Calculated properties

Q: What does rev-vdW-DF2 give for W$_{2}$V$_{2}$SeTe$_{7}$ [Pm]?
A: The average distance from the V site to its 8 nearest neighbors is 2.730 Å.